Calculations on cubic perovskite PbSnO3 [Pm-3m] with PET-OMat-S (machine-learned potential) (remark: without LO-TO splitting) yield a top zone-centre optical mode of 636 1/cm. Calculations on ordered Ga0.5Al0.5As [#156] (-2% biaxial strain in the (0001) plane) with PBEsol (remark: without LO-TO splitting) yield a top zone-centre optical mode of 368 1/cm. With PBEsol, we obtain for ordered Sn0.25Ge0.125Si0.625 [#156] (remark: without LO-TO splitting) a top zone-centre optical mode of 454 1/cm. With PBE, we obtain for LuGa2AlO6 [R3] (remark: without LO-TO splitting) a top zone-centre optical mode of 659 1/cm. With PBE, we obtain for wurtzite CdSe (remark: without LO-TO splitting) a top zone-centre optical mode of 174 1/cm. With EAM (force field), we obtain for NiTi2 intermetallic [#225] (remark: without LO-TO splitting) a top zone-centre optical mode of 246 1/cm. Calculations on sodium lanthanum zirconium oxide (NaLaZr2O6) [#121] with MACE-MPA-0 (machine-learned potential) (remark: without LO-TO splitting) yield a top zone-centre optical mode of 754 1/cm. With PBE, we obtain for tantalum molybdenum nitride (TaMoN2) [#164] (remark: without LO-TO splitting) a top zone-centre optical mode of 560 1/cm.